compound & symmetry & theory & remark & result \\
\hline
Ag3 Nb1 Ni1 O5 & P1, No. 1 & r²SCAN+U & - & largest atomic moment 1.69 μB; magnetisation 0.00 T; lead of parallel spins over the best other order -2 meV per magnetic atom \\
B2 O2 Os5 Ta1 Th2 & I4/mmm, No. 139 & DFT-r2SCAN & the magnetic order is undecided & largest atomic moment 0.21 μB; magnetisation 0.03 T; size of the spin polarisation at Fermi level 1 %; lead of parallel spins over the best other order 3 meV per magnetic atom \\
MnInSi & Pnma & DFT-r2SCAN & - & largest atomic moment 3.56 μB; magnetisation 0.00 T; size of the spin polarisation at Fermi level 0.00 %; lead of parallel spins over the best other order -83 meV per magnetic atom \\
La1 Mo1 O3 & Pnma, No. 62 & DFT-HSE06 & - & largest atomic moment 1.55 μB; magnetisation 0.00 T; lead of parallel spins over the best other order -168 meV per magnetic atom \\
C1 Fe9 & P6₃mc, No. 186 & DFT-r2SCAN & - & largest atomic moment 2.97 μB; magnetisation 2.42 T; size of the spin polarisation at Fermi level 54 %; lead of parallel spins over the best other order 109 meV per magnetic atom \\
As1 Co1 Cu1 O5 & Pnma, No. 62 & r²SCAN+U+rVV10 & - & largest atomic moment 2.79 μB; magnetisation 0.38 T; lead of parallel spins over the best other order 1 meV per magnetic atom \\
YMn2GaZr2N6 & Cm & DFT-HSE06 & - & largest atomic moment 3.84 μB; magnetisation 0.00 T; lead of parallel spins over the best other order -140 meV per magnetic atom \\
Ni1 P2 Se7 & P1̄, No. 2 & r²SCAN+rVV10 & - & largest atomic moment 1.32 μB; magnetisation 0.00 T; lead of parallel spins over the best other order -59 meV per magnetic atom \\